Within r²SCAN, WC (No. 187) (structure type WC, equal biaxial tensile strain parallel to (0001), stress-free along the normal) (remark: past the first instability in r2SCAN) is found to have a distance between the W-C neighbours that the load stretches most (at 16% biaxial strain) of 2.377 Å, a distance between the W-C neighbours that the load stretches most (at 18% biaxial strain) of 2.400 Å, a distance between the W-C neighbours that the load stretches most (at 20% biaxial strain) of 2.422 Å and a distance between the W-C neighbours that the load stretches most (at 22% biaxial strain) of 2.439 Å.